Simulation summary

gaseous Sn(OH), name: hydroxotin | binary-encounter-Bethe (BEB) theory on G0W0 levels//ωB97X-D3(BJ) (remark: not checked against measurements) | electron-impact ionization rate coefficient (Maxwellian electrons, kT = 2 eV): 9.6e-16 m³/s | electron-impact ionization rate coefficient (Maxwellian electrons, kT = 3 eV): 4.4e-15 m³/s | electron-impact ionization rate coefficient (Maxwellian electrons, kT = 5 eV): 1.8e-14 m³/s | electron-impact ionization rate coefficient (Maxwellian electrons, kT = 10 eV): 6.5e-14 m³/s
gaseous InMe2(GeH3), name: (germyl)dimethylindium | binary-encounter-Bethe (BEB) theory on G0W0 levels//ωB97X-D3(BJ) (remark: not checked against measurements) | electron-impact ionization rate coefficient (Maxwellian electrons, kT = 2 eV): 6.2e-16 m³/s | electron-impact ionization rate coefficient (Maxwellian electrons, kT = 3 eV): 4.5e-15 m³/s | electron-impact ionization rate coefficient (Maxwellian electrons, kT = 5 eV): 2.7e-14 m³/s | electron-impact ionization rate coefficient (Maxwellian electrons, kT = 10 eV): 1.3e-13 m³/s
gaseous CoCp(CO)(NCMe), name: (acetonitrile)(carbonyl)(cyclopentadienyl)cobalt | binary-encounter-Bethe (BEB) theory on G0W0 levels//ωB97X-D3(BJ) (remark: not checked against measurements; a ground state's spin is unsure) | electron-impact ionization rate coefficient (Maxwellian electrons, kT = 2 eV): 1.9e-15 m³/s | electron-impact ionization rate coefficient (Maxwellian electrons, kT = 3 eV): 9.2e-15 m³/s | electron-impact ionization rate coefficient (Maxwellian electrons, kT = 5 eV): 4.3e-14 m³/s | electron-impact ionization rate coefficient (Maxwellian electrons, kT = 10 eV): 1.9e-13 m³/s
gaseous Sn(Me-amd)2, name: bis(N,N'-dimethylacetamidinato)tin | binary-encounter-Bethe (BEB) theory on G0W0 levels//ωB97X-D3(BJ) (remark: not checked against measurements) | electron-impact ionization rate coefficient (Maxwellian electrons, kT = 2 eV): 2.2e-15 m³/s | electron-impact ionization rate coefficient (Maxwellian electrons, kT = 3 eV): 1.3e-14 m³/s | electron-impact ionization rate coefficient (Maxwellian electrons, kT = 5 eV): 6.4e-14 m³/s | electron-impact ionization rate coefficient (Maxwellian electrons, kT = 10 eV): 2.9e-13 m³/s
gaseous Ir(C5Me5)(cod), name: (1,5-cyclooctadiene)(pentamethylcyclopentadienyl)iridium | binary-encounter-Bethe (BEB) theory on G0W0 levels//ωB97X-D3(BJ) (remark: not checked against measurements) | electron-impact ionization rate coefficient (Maxwellian electrons, kT = 2 eV): 3.5e-15 m³/s | electron-impact ionization rate coefficient (Maxwellian electrons, kT = 3 eV): 2e-14 m³/s | electron-impact ionization rate coefficient (Maxwellian electrons, kT = 5 eV): 1e-13 m³/s | electron-impact ionization rate coefficient (Maxwellian electrons, kT = 10 eV): 4.6e-13 m³/s
gaseous Ni(CO)2(N2), name: dicarbonyl(dinitrogen)nickel | binary-encounter-Bethe (BEB) theory on G0W0 levels//ωB97X-D3(BJ) (remark: not checked against measurements) | electron-impact ionization rate coefficient (Maxwellian electrons, kT = 2 eV): 5.1e-16 m³/s | electron-impact ionization rate coefficient (Maxwellian electrons, kT = 3 eV): 3e-15 m³/s | electron-impact ionization rate coefficient (Maxwellian electrons, kT = 5 eV): 1.6e-14 m³/s | electron-impact ionization rate coefficient (Maxwellian electrons, kT = 10 eV): 7.9e-14 m³/s
gaseous Se(OMe)2, name: dimethoxoselenium | binary-encounter-Bethe (BEB) theory on G0W0 levels//ωB97X-D3(BJ) (remark: not checked against measurements) | electron-impact ionization rate coefficient (Maxwellian electrons, kT = 2 eV): 4.3e-16 m³/s | electron-impact ionization rate coefficient (Maxwellian electrons, kT = 3 eV): 3.1e-15 m³/s | electron-impact ionization rate coefficient (Maxwellian electrons, kT = 5 eV): 1.8e-14 m³/s | electron-impact ionization rate coefficient (Maxwellian electrons, kT = 10 eV): 9.3e-14 m³/s
gaseous Cu(hfac)2, name: bis(hexafluoroacetylacetonato)copper | binary-encounter-Bethe (BEB) theory on Hartree-Fock orbitals with an ωB97M-V threshold (remark: not checked against measurements) | electron-impact ionization rate coefficient (Maxwellian electrons, kT = 2 eV): 1.9e-16 m³/s | electron-impact ionization rate coefficient (Maxwellian electrons, kT = 3 eV): 1.8e-15 m³/s | electron-impact ionization rate coefficient (Maxwellian electrons, kT = 5 eV): 1.6e-14 m³/s | electron-impact ionization rate coefficient (Maxwellian electrons, kT = 10 eV): 1.2e-13 m³/s
gaseous Ga(CH2tBu)Cl2, name: dichloro(neopentyl)gallium | binary-encounter-Bethe (BEB) theory on G0W0 levels//ωB97X-D3(BJ) (remark: not checked against measurements) | electron-impact ionization rate coefficient (Maxwellian electrons, kT = 2 eV): 3.9e-16 m³/s | electron-impact ionization rate coefficient (Maxwellian electrons, kT = 3 eV): 3.9e-15 m³/s | electron-impact ionization rate coefficient (Maxwellian electrons, kT = 5 eV): 2.9e-14 m³/s | electron-impact ionization rate coefficient (Maxwellian electrons, kT = 10 eV): 1.6e-13 m³/s
gaseous AlCl(NEtMe), name: chloro(ethylmethylamido)aluminium | binary-encounter-Bethe (BEB) theory on G0W0 levels//ωB97X-D3(BJ) (remark: not checked against measurements) | electron-impact ionization rate coefficient (Maxwellian electrons, kT = 2 eV): 6.8e-16 m³/s | electron-impact ionization rate coefficient (Maxwellian electrons, kT = 3 eV): 4.7e-15 m³/s | electron-impact ionization rate coefficient (Maxwellian electrons, kT = 5 eV): 2.8e-14 m³/s | electron-impact ionization rate coefficient (Maxwellian electrons, kT = 10 eV): 1.3e-13 m³/s
gaseous RhMe(CO)3, name: tricarbonyl(methyl)rhodium | binary-encounter-Bethe (BEB) theory on G0W0 levels//ωB97X-D3(BJ) (remark: not checked against measurements) | electron-impact ionization rate coefficient (Maxwellian electrons, kT = 2 eV): 6.7e-16 m³/s | electron-impact ionization rate coefficient (Maxwellian electrons, kT = 3 eV): 4.5e-15 m³/s | electron-impact ionization rate coefficient (Maxwellian electrons, kT = 5 eV): 2.6e-14 m³/s | electron-impact ionization rate coefficient (Maxwellian electrons, kT = 10 eV): 1.3e-13 m³/s
gaseous MoH6, name: molybdenum hexahydride | binary-encounter-Bethe (BEB) theory on G0W0 levels//ωB97X-D3(BJ) (remark: not checked against measurements) | electron-impact ionization rate coefficient (Maxwellian electrons, kT = 2 eV): 2.6e-16 m³/s | electron-impact ionization rate coefficient (Maxwellian electrons, kT = 3 eV): 2.3e-15 m³/s | electron-impact ionization rate coefficient (Maxwellian electrons, kT = 5 eV): 1.5e-14 m³/s | electron-impact ionization rate coefficient (Maxwellian electrons, kT = 10 eV): 7.2e-14 m³/s
gaseous Fe(CO)3(PF3), name: tricarbonyl(trifluorophosphine)iron | binary-encounter-Bethe (BEB) theory on Hartree-Fock orbitals with an ωB97M-V threshold (remark: not checked against measurements; its ionization threshold is unsure; a ground state's spin is unsure) | electron-impact ionization rate coefficient (Maxwellian electrons, kT = 2 eV): 4.3e-16 m³/s | electron-impact ionization rate coefficient (Maxwellian electrons, kT = 3 eV): 2.5e-15 m³/s | electron-impact ionization rate coefficient (Maxwellian electrons, kT = 5 eV): 1.4e-14 m³/s | electron-impact ionization rate coefficient (Maxwellian electrons, kT = 10 eV): 7.5e-14 m³/s
gaseous Sb(tBu)Cl2, name: (tert-butyl)dichloroantimony | binary-encounter-Bethe (BEB) theory on G0W0 levels//ωB97X-D3(BJ) (remark: not checked against measurements) | electron-impact ionization rate coefficient (Maxwellian electrons, kT = 2 eV): 5.7e-16 m³/s | electron-impact ionization rate coefficient (Maxwellian electrons, kT = 3 eV): 4.8e-15 m³/s | electron-impact ionization rate coefficient (Maxwellian electrons, kT = 5 eV): 3.2e-14 m³/s | electron-impact ionization rate coefficient (Maxwellian electrons, kT = 10 eV): 1.7e-13 m³/s
gaseous SiH(OEt)2, name: diethoxohydridosilicon | binary-encounter-Bethe (BEB) theory on G0W0 levels//ωB97X-D3(BJ) (remark: not checked against measurements) | electron-impact ionization rate coefficient (Maxwellian electrons, kT = 2 eV): 4.7e-16 m³/s | electron-impact ionization rate coefficient (Maxwellian electrons, kT = 3 eV): 3.5e-15 m³/s | electron-impact ionization rate coefficient (Maxwellian electrons, kT = 5 eV): 2.3e-14 m³/s | electron-impact ionization rate coefficient (Maxwellian electrons, kT = 10 eV): 1.2e-13 m³/s
gaseous TaCl5(NCMe), name: (acetonitrile)pentachlorotantalum | binary-encounter-Bethe (BEB) theory on G0W0 levels//ωB97X-D3(BJ) (remark: not checked against measurements) | electron-impact ionization rate coefficient (Maxwellian electrons, kT = 2 eV): 6.4e-16 m³/s | electron-impact ionization rate coefficient (Maxwellian electrons, kT = 3 eV): 5.9e-15 m³/s | electron-impact ionization rate coefficient (Maxwellian electrons, kT = 5 eV): 4e-14 m³/s | electron-impact ionization rate coefficient (Maxwellian electrons, kT = 10 eV): 2.1e-13 m³/s
gaseous YOF, name: fluorooxoyttrium | binary-encounter-Bethe (BEB) theory on Hartree-Fock orbitals with an ωB97M-V threshold (remark: not checked against measurements) | electron-impact ionization rate coefficient (Maxwellian electrons, kT = 2 eV): 2.9e-16 m³/s | electron-impact ionization rate coefficient (Maxwellian electrons, kT = 3 eV): 2e-15 m³/s | electron-impact ionization rate coefficient (Maxwellian electrons, kT = 5 eV): 1.1e-14 m³/s | electron-impact ionization rate coefficient (Maxwellian electrons, kT = 10 eV): 5.3e-14 m³/s
gaseous SiMeCl3, name: trichloro(methyl)silane | binary-encounter-Bethe (BEB) theory on G0W0 levels//ωB97X-D3(BJ) (remark: not checked against measurements) | electron-impact ionization rate coefficient (Maxwellian electrons, kT = 2 eV): 2.2e-16 m³/s | electron-impact ionization rate coefficient (Maxwellian electrons, kT = 3 eV): 2.4e-15 m³/s | electron-impact ionization rate coefficient (Maxwellian electrons, kT = 5 eV): 1.9e-14 m³/s | electron-impact ionization rate coefficient (Maxwellian electrons, kT = 10 eV): 1.1e-13 m³/s
gaseous Co(CO)2(NO)(N2), name: dicarbonyl(dinitrogen)(nitrosyl)cobalt | binary-encounter-Bethe (BEB) theory on G0W0 levels//ωB97X-D3(BJ) (remark: not checked against measurements; spin-contaminated) | electron-impact ionization rate coefficient (Maxwellian electrons, kT = 2 eV): 4.7e-16 m³/s | electron-impact ionization rate coefficient (Maxwellian electrons, kT = 3 eV): 3e-15 m³/s | electron-impact ionization rate coefficient (Maxwellian electrons, kT = 5 eV): 1.7e-14 m³/s | electron-impact ionization rate coefficient (Maxwellian electrons, kT = 10 eV): 9.1e-14 m³/s
gaseous RhCp(NCMe), name: (acetonitrile)(cyclopentadienyl)rhodium | binary-encounter-Bethe (BEB) theory on G0W0 levels//ωB97X-D3(BJ) (remark: not checked against measurements) | electron-impact ionization rate coefficient (Maxwellian electrons, kT = 2 eV): 1.4e-15 m³/s | electron-impact ionization rate coefficient (Maxwellian electrons, kT = 3 eV): 8.5e-15 m³/s | electron-impact ionization rate coefficient (Maxwellian electrons, kT = 5 eV): 4.4e-14 m³/s | electron-impact ionization rate coefficient (Maxwellian electrons, kT = 10 eV): 2e-13 m³/s
gaseous Zn(tBu), name: (tert-butyl)zinc | binary-encounter-Bethe (BEB) theory on G0W0 levels//ωB97X-D3(BJ) (remark: not checked against measurements) | electron-impact ionization rate coefficient (Maxwellian electrons, kT = 2 eV): 9.1e-16 m³/s | electron-impact ionization rate coefficient (Maxwellian electrons, kT = 3 eV): 5e-15 m³/s | electron-impact ionization rate coefficient (Maxwellian electrons, kT = 5 eV): 2.5e-14 m³/s | electron-impact ionization rate coefficient (Maxwellian electrons, kT = 10 eV): 1.2e-13 m³/s
gaseous ZrHCl3, name: trichlorohydridozirconium | binary-encounter-Bethe (BEB) theory on G0W0 levels//ωB97X-D3(BJ) (remark: not checked against measurements) | electron-impact ionization rate coefficient (Maxwellian electrons, kT = 2 eV): 2.4e-16 m³/s | electron-impact ionization rate coefficient (Maxwellian electrons, kT = 3 eV): 2.5e-15 m³/s | electron-impact ionization rate coefficient (Maxwellian electrons, kT = 5 eV): 1.9e-14 m³/s | electron-impact ionization rate coefficient (Maxwellian electrons, kT = 10 eV): 1e-13 m³/s
gaseous SnCl3(NiPr2), name: trichloro(diisopropylamido)tin | binary-encounter-Bethe (BEB) theory on G0W0 levels//ωB97X-D3(BJ) (remark: not checked against measurements) | electron-impact ionization rate coefficient (Maxwellian electrons, kT = 2 eV): 6.2e-16 m³/s | electron-impact ionization rate coefficient (Maxwellian electrons, kT = 3 eV): 5.7e-15 m³/s | electron-impact ionization rate coefficient (Maxwellian electrons, kT = 5 eV): 4.1e-14 m³/s | electron-impact ionization rate coefficient (Maxwellian electrons, kT = 10 eV): 2.3e-13 m³/s
gaseous FeBr(CO), name: bromo(carbonyl)iron | binary-encounter-Bethe (BEB) theory on Hartree-Fock orbitals with an ωB97M-V threshold (remark: not checked against measurements) | electron-impact ionization rate coefficient (Maxwellian electrons, kT = 2 eV): 3.2e-16 m³/s
gaseous AlH(SiMe3), name: hydrido(trimethylsilyl)aluminium | binary-encounter-Bethe (BEB) theory on G0W0 levels//ωB97X-D3(BJ) (remark: not checked against measurements) | electron-impact ionization rate coefficient (Maxwellian electrons, kT = 2 eV): 1.2e-15 m³/s | electron-impact ionization rate coefficient (Maxwellian electrons, kT = 3 eV): 6.8e-15 m³/s | electron-impact ionization rate coefficient (Maxwellian electrons, kT = 5 eV): 3.5e-14 m³/s | electron-impact ionization rate coefficient (Maxwellian electrons, kT = 10 eV): 1.5e-13 m³/s
gaseous WCl, name: tungsten monochloride | binary-encounter-Bethe (BEB) theory on Hartree-Fock orbitals with an ωB97M-V threshold (remark: not checked against measurements; its ionization threshold is unsure) | electron-impact ionization rate coefficient (Maxwellian electrons, kT = 2 eV): 6.8e-16 m³/s
gaseous C(OH)2, name: dihydroxocarbon | binary-encounter-Bethe (BEB) theory on G0W0 levels//ωB97X-D3(BJ) (remark: not checked against measurements) | electron-impact ionization rate coefficient (Maxwellian electrons, kT = 2 eV): 1.1e-16 m³/s | electron-impact ionization rate coefficient (Maxwellian electrons, kT = 3 eV): 9e-16 m³/s | electron-impact ionization rate coefficient (Maxwellian electrons, kT = 5 eV): 6e-15 m³/s | electron-impact ionization rate coefficient (Maxwellian electrons, kT = 10 eV): 3.4e-14 m³/s
gaseous GeN, name: germanium mononitride | binary-encounter-Bethe (BEB) theory on G0W0 levels//ωB97X-D3(BJ) (remark: not checked against measurements) | electron-impact ionization rate coefficient (Maxwellian electrons, kT = 2 eV): 2.6e-16 m³/s | electron-impact ionization rate coefficient (Maxwellian electrons, kT = 3 eV): 1.9e-15 m³/s | electron-impact ionization rate coefficient (Maxwellian electrons, kT = 5 eV): 1.1e-14 m³/s | electron-impact ionization rate coefficient (Maxwellian electrons, kT = 10 eV): 4.8e-14 m³/s
gaseous Hf(NMe2)2(NEtMe), name: bis(dimethylamido)(ethylmethylamido)hafnium | binary-encounter-Bethe (BEB) theory on G0W0 levels//ωB97X-D3(BJ) (remark: not checked against measurements) | electron-impact ionization rate coefficient (Maxwellian electrons, kT = 2 eV): 3.1e-15 m³/s | electron-impact ionization rate coefficient (Maxwellian electrons, kT = 3 eV): 1.4e-14 m³/s | electron-impact ionization rate coefficient (Maxwellian electrons, kT = 5 eV): 6.5e-14 m³/s | electron-impact ionization rate coefficient (Maxwellian electrons, kT = 10 eV): 2.8e-13 m³/s
gaseous ZnH(iPr), name: hydrido(isopropyl)zinc | binary-encounter-Bethe (BEB) theory on G0W0 levels//ωB97X-D3(BJ) (remark: not checked against measurements) | electron-impact ionization rate coefficient (Maxwellian electrons, kT = 2 eV): 3.4e-16 m³/s | electron-impact ionization rate coefficient (Maxwellian electrons, kT = 3 eV): 2.6e-15 m³/s | electron-impact ionization rate coefficient (Maxwellian electrons, kT = 5 eV): 1.7e-14 m³/s | electron-impact ionization rate coefficient (Maxwellian electrons, kT = 10 eV): 8.7e-14 m³/s
gaseous Zn(OiPr)2, name: diisopropoxozinc | binary-encounter-Bethe (BEB) theory on G0W0 levels//ωB97X-D3(BJ) (remark: not checked against measurements) | electron-impact ionization rate coefficient (Maxwellian electrons, kT = 2 eV): 4.2e-16 m³/s | electron-impact ionization rate coefficient (Maxwellian electrons, kT = 3 eV): 3.7e-15 m³/s | electron-impact ionization rate coefficient (Maxwellian electrons, kT = 5 eV): 2.6e-14 m³/s | electron-impact ionization rate coefficient (Maxwellian electrons, kT = 10 eV): 1.5e-13 m³/s
gaseous InMe(nPr), name: methyl(propyl)indium | binary-encounter-Bethe (BEB) theory on G0W0 levels//ωB97X-D3(BJ) (remark: not checked against measurements) | electron-impact ionization rate coefficient (Maxwellian electrons, kT = 2 eV): 1e-15 m³/s | electron-impact ionization rate coefficient (Maxwellian electrons, kT = 3 eV): 5.8e-15 m³/s | electron-impact ionization rate coefficient (Maxwellian electrons, kT = 5 eV): 2.9e-14 m³/s | electron-impact ionization rate coefficient (Maxwellian electrons, kT = 10 eV): 1.3e-13 m³/s